DFT results

Compound  System  Method  Remark  Total energy gain from adding 2 free F atoms, with the Fermi level at the top of the valence band of amorphous HfO2 [eV]
missing O atom with 2 F atoms added, near the boundary of amorphous HfO2 on amorphous SiO2  depth in a-SiO2 = 0.8 Å, relative to interface 1  DFT-r2SCAN  one site in one model; a nearby site is lower; a lower state of another sort isn't counted; not checked against measurements  7.11